Computed values

Q: What does r2SCAN+rVV10 give for the etch step (*Si)2SiF2 + Cl2(g) → (*Si)SiClF2 + *SiCl (Cl2 breaking the Si-Si back bond; once the site has reacted with 1 F2) on Si(100)(2×1) with two F atoms per dimer (one on each Si) (1.18 nm² cell) (remark: the molecule's second half may instead land elsewhere or escape)?
A: The r(Si–Cl) of the shorter new bond in the product is 2.05 Å and the equilibrium length of the longer new Si-Cl bond in the product is 2.13 Å.